Calculated properties

Calculations on trigonal WSiC2 [P3m1] with PET-MAD-S 1.6 (machine-learned potential) yield a formation energy per atom of 0.25 eV per atom. Calculations on monoclinic WMo2N3 [Cm] with PET-OMAD-S (machine-learned potential) yield a formation energy per atom of -0.55 eV per atom. With DFT (PBEsol), we obtain for Cd3Zn3STe5 [P3m1] a formation energy per atom of -0.39 eV per atom. With DFT-LDA, we obtain for trigonal Zr2Si4C3Ge3 [P3m1] a formation energy per atom of 0.11 eV per atom. Calculations on tetragonal LuTaO4 [P-4m2] with r2SCAN meta-GGA yield a formation energy per atom of -3.35 eV per atom. Calculations on rhombohedral YScCl6 [R3] with PBE+D3(BJ) yield a formation energy per atom of -2.36 eV per atom. Calculations on rhombohedral Sc3BiO6 [R3] with DFT (PBEsol) yield a formation energy per atom of -3.02 eV per atom. Calculations on rhombohedral PbHgS2 [R-3m] with DFT (PBE) (remark: doubtful) yield a formation energy per atom of -0.27 eV per atom. With DFT-LDA, we obtain for trigonal Hf8Al2C3N3 [P3m1] (remark: doubtful: it includes the strain energy of another functional's geometry) a formation energy per atom of -1.31 eV per atom. Measurements on WC (P-6m2) find a formation enthalpy of -9.67 kcal/mol (α, 298.15 K). Calculations on δ-WC with DFT (PBE) yield a formation energy per atom of -0.22 eV per atom. Experimentally, SrHfO3 (monoclinic) has a formation enthalpy of -1827 kJ/mol. Calculations on tetragonal SrHfO3 [P4/mbm] with DFT-LDA (remark: doubtful: it includes the strain energy of another functional's geometry) yield a formation energy per atom of -3.70 eV per atom. With r2SCAN meta-GGA, we obtain for trigonal CSiO4 [P321] a formation energy per atom of -1.78 eV per atom. Calculations on trigonal SbAlPAs [P3m1] with PBE+D3(BJ) yield a formation energy per atom of -0.03 eV per atom. Calculations on rhombohedral Sc2BiAlO6 [R3] with MACE-MPA-0+D3(BJ) (machine-learned potential) yield a formation energy per atom of -2.95 eV per atom. Calculations on TiNiSi2 [P4/mmm] with PET-OMat-S (machine-learned potential) yield a formation energy per atom of -0.50 eV per atom. With DFT (PBEsol), we obtain for rhombohedral ordered Ge0.5Si0.5C [R3m] a formation energy per atom of 0.08 eV per atom. With MS2, we obtain for tetragonal PbSnSSe [P4/mmm] (remark: doubtful: it includes the strain energy of another functional's geometry) a formation energy per atom of -0.44 eV per atom. With DFT (PBE), we obtain for Ge2SbAuTe5 [P3m1] (remark: doubtful: it includes the strain energy of another functional's geometry) a formation energy per atom of -0.03 eV per atom. Calculations on trigonal ScCu2InO4 [P-3m1] with DFT (PBEsol) yield a formation energy per atom of -1.78 eV per atom. With PET-OMAD-S+D3(BJ) (machine-learned potential), we obtain for rhombohedral ScSb3Se4Te2 [R3m] a formation energy per atom of -0.55 eV per atom. With DFT (PBE), we obtain for trigonal Zr2TiSe6 [P-3m1] a formation energy per atom of -0.95 eV per atom. With r2SCAN meta-GGA, we obtain for tetragonal TiNbN2 [I41/amd] a formation energy per atom of -1.57 eV per atom. With rev-vdW-DF2, we obtain for monoclinic SnMoS2Se2 [Cm] a formation energy per atom of -0.38 eV per atom. With DFT (PBE), we obtain for rhombohedral Cu2BiCl [R3m] a formation energy per atom of -0.04 eV per atom. With DFT-LDA, we obtain for tetragonal SnPbSi2Ge4 [I-4] a formation energy per atom of 0.09 eV per atom. Calculations on hexagonal Rb3Ag3Bi2 [P-6m2] with DFT-LDA yield a formation energy per atom of 0.17 eV per atom. Calculations on LiMn2Se4 [Fd-3m] with DFT (PBE) yield a formation energy per atom of -0.62 eV per atom. Calculations on Sr3Mn2O8 [R-3m] with SCAN (remark: doubtful: it includes the strain energy of another functional's geometry) yield a formation energy per atom of -2.59 eV per atom. Measurements on GeO2 (phase not stated) find a formation enthalpy of -558 kJ/mol (298 K). With MACE-MPA-0+D3(BJ) (machine-learned potential), we obtain for β-quartz GeO2 [P6222] a formation energy per atom of -1.75 eV per atom. With PET-OMat-S (machine-learned potential), we obtain for orthorhombic ordered W0.25Mo0.75Te2 [Imm2] (remark: doubtful: it includes the strain energy of another functional's geometry) a formation energy per atom of -0.22 eV per atom. Calculations on rhombohedral AgLiTaNbO6 [R3] with RPBE (remark: doubtful: it includes the strain energy of another functional's geometry) yield a formation energy per atom of -2.11 eV per atom. With DFT (PBE), we obtain for monoclinic ordered TiSi0.625Ge0.375 [C2/m] a formation energy per atom of -0.50 eV per atom.